Computed values

reaction in water in which HF, acting with H3PO4, cleaves the Si–O bond of a SiF3-OSiH3 cluster used to model SiO2, 3 further explicit waters, etchant at 1 mol/L, its parts already together, associative path / LC-ωPBE-D3(BJ)/SMD//B3LYP-D4 (remark: this method missed its lab check) / Gibbs energy barrier at 25 °C (largest rise from the reactants or any minimum reached first): 39.6 kJ/mol / log10 of the Eyring rate per bond in s⁻¹ (25 °C, 1 mol/L of preassociated etchant): 5.8